r2SCAN predicts that ThPSe (P4/nmm, tetragonal) has a DOS at EF of 0.20 per eV per atom.
r2SCAN predicts that Ga4IrFeY2 (Amm2, orthorhombic) has a DOS at EF of 0.50 per eV per atom.
r2SCAN+U predicts that NpTl2CsI8 (P-1, triclinic) has a DOS at EF of 0.051 per eV per atom.
r2SCAN gives Ga4AuPdY2 (Amm2, orthorhombic) a DOS at EF of 0.24 per eV per atom.
r2SCAN predicts that Li2Rb3F6 (Fmmm, orthorhombic) has a DOS at EF of 0.37 per eV per atom.
r2SCAN gives Zn2Ag3Ca3 (Cmcm, orthorhombic) a DOS at EF of 0.47 per eV per atom.
r2SCAN gives Y2Fe2C3 (C2/m) a DOS at EF of 0.45 per eV per atom.
r2SCAN predicts that Ir6Hf3Si5 (Pmmn, orthorhombic) has a DOS at EF of 0.25 per eV per atom.